First-principles data

ZnMn3Fe8O16 (space group R3m)
functional: r2SCAN+U
gap slope with pressure: -20.2 meV/GPa
calculated gap slope with log volume: 3.55 eV
log moment slope with log volume: 0.14
hydrostatic bulk modulus: 175 GPa

Hf2ON2 (space group I4/mmm)
functional: r²SCAN
gap slope with pressure: 4.9 meV/GPa
calculated gap slope with log volume: -0.82 eV
calculated least direct gap slope with log volume: -0.94 eV
hydrostatic bulk modulus: 167 GPa

Cs3BeBr5 (space group I4/mcm)
functional: r2SCAN+rVV10
gap slope with pressure: 212 meV/GPa
calculated gap slope with log volume: -3.23 eV
calculated least direct gap slope with log volume: -3.05 eV
hydrostatic bulk modulus: 15.2 GPa

Ni5O4(AsO4)2 (space group C2)
functional: r2SCAN+U
gap slope with pressure: -0.3 meV/GPa
calculated gap slope with log volume: 0.03 eV
calculated least direct gap slope with log volume: -0.11 eV
log moment slope with log volume: 0.71
hydrostatic bulk modulus: 111 GPa

Pb6LaO7Cl (space group C2/m)
functional: r2SCAN+rVV10
gap slope with pressure: -42.0 meV/GPa
calculated gap slope with log volume: 1.14 eV
calculated least direct gap slope with log volume: 0.75 eV
hydrostatic bulk modulus: 27.2 GPa

Y2SnS4 (space group C2/m)
functional: r2SCAN+rVV10
gap slope with pressure: -85.9 meV/GPa
calculated gap slope with log volume: 4.39 eV
calculated least direct gap slope with log volume: 4.68 eV
hydrostatic bulk modulus: 51.1 GPa

thallium fluorosilicate (space group Fm-3m)
functional: r²SCAN
gap slope with pressure: -55.4 meV/GPa
calculated gap slope with log volume: 1.42 eV
calculated least direct gap slope with log volume: 1.42 eV
hydrostatic bulk modulus: 25.7 GPa

Zn2HfF8 (space group C2/m)
functional: r²SCAN
gap slope with pressure: 32.1 meV/GPa
calculated gap slope with log volume: -2.16 eV
calculated least direct gap slope with log volume: -1.46 eV
hydrostatic bulk modulus: 67.5 GPa

LiAuI4 (space group P21/c)
functional: r2SCAN+rVV10
gap slope with pressure: -97.5 meV/GPa
calculated gap slope with log volume: 1.66 eV
calculated least direct gap slope with log volume: 1.20 eV
hydrostatic bulk modulus: 17.0 GPa

disodium sulfite (space group P-3)
functional: r²SCAN
gap slope with pressure: 12.4 meV/GPa
calculated gap slope with log volume: -0.56 eV
calculated least direct gap slope with log volume: -1.14 eV
hydrostatic bulk modulus: 45.2 GPa

K2Ti(OH)6 (space group R-3)
functional: r2SCAN+rVV10
gap slope with pressure: 9.5 meV/GPa
calculated gap slope with log volume: -0.25 eV
calculated least direct gap slope with log volume: -0.11 eV
hydrostatic bulk modulus: 26.9 GPa

ferroelectric lithium metatantalate
functional: r²SCAN
gap slope with pressure: 22.3 meV/GPa
calculated gap slope with log volume: -2.96 eV
calculated least direct gap slope with log volume: -3.24 eV
hydrostatic bulk modulus: 133 GPa
experiment: bulk modulus = 126.36 GPa (trigonal, 298 K, Hill average of measured adiabatic single-crystal elastic constants)

NaNbO(SeO3)2 (space group Cmc21)
functional: r2SCAN+rVV10
gap slope with pressure: -50.7 meV/GPa
calculated gap slope with log volume: 1.88 eV
calculated least direct gap slope with log volume: 1.69 eV
hydrostatic bulk modulus: 37.1 GPa

BaLaMnN4 (space group P21/m)
functional: r²SCAN
gap slope with pressure: 19.8 meV/GPa
calculated gap slope with log volume: -1.34 eV
calculated least direct gap slope with log volume: -1.64 eV
hydrostatic bulk modulus: 67.4 GPa

Ba2ZrSe4 (space group I4/mmm)
functional: r2SCAN+rVV10
gap slope with pressure: -24.2 meV/GPa
calculated gap slope with log volume: 1.29 eV
calculated least direct gap slope with log volume: 2.27 eV
hydrostatic bulk modulus: 53.2 GPa

BaSrBi2O6 (space group P21)
functional: r²SCAN
gap slope with pressure: -1.4 meV/GPa
calculated gap slope with log volume: 0.16 eV
calculated least direct gap slope with log volume: -0.21 eV
hydrostatic bulk modulus: 113 GPa

CdZn4Te5 (space group P3m1)
functional: r2SCAN+rVV10
gap slope with pressure: 65.6 meV/GPa
calculated gap slope with log volume: -3.23 eV
calculated least direct gap slope with log volume: -3.23 eV
hydrostatic bulk modulus: 49.3 GPa

cubic Cr3B7O13Br
functional: r2SCAN+U
gap slope with pressure: 16.8 meV/GPa
calculated gap slope with log volume: -2.84 eV
calculated least direct gap slope with log volume: -3.00 eV
log moment slope with log volume: 0.10
hydrostatic bulk modulus: 169 GPa

C14H12S6 (space group C2/c)
functional: r2SCAN+rVV10
gap slope with pressure: -107 meV/GPa
calculated gap slope with log volume: 1.24 eV
calculated least direct gap slope with log volume: 1.24 eV
hydrostatic bulk modulus: 11.6 GPa

inverse spinel copper(II) gallate (space group Imma)
functional: r²SCAN
gap slope with pressure: -8.0 meV/GPa
calculated gap slope with log volume: 1.59 eV
calculated least direct gap slope with log volume: 1.41 eV
log moment slope with log volume: 0.07
hydrostatic bulk modulus: 197 GPa

Y2MgVO6 (space group P21/c)
functional: r2SCAN+U
gap slope with pressure: -2.2 meV/GPa
calculated gap slope with log volume: 0.39 eV
calculated least direct gap slope with log volume: 0.29 eV
log moment slope with log volume: 0.40
hydrostatic bulk modulus: 180 GPa

barium fluorogermanate (space group R-3)
functional: r²SCAN
gap slope with pressure: 131 meV/GPa
calculated gap slope with log volume: -5.73 eV
calculated least direct gap slope with log volume: -5.73 eV
hydrostatic bulk modulus: 43.8 GPa

La3AlCrS7 (space group P21)
functional: r²SCAN
gap slope with pressure: -22.7 meV/GPa
calculated gap slope with log volume: 1.38 eV
calculated least direct gap slope with log volume: 1.39 eV
log moment slope with log volume: 0.26
hydrostatic bulk modulus: 61.1 GPa

Ga2Te5 (space group Cmc21)
functional: r2SCAN+rVV10
gap slope with pressure: -48.3 meV/GPa
calculated gap slope with log volume: 0.89 eV
hydrostatic bulk modulus: 18.5 GPa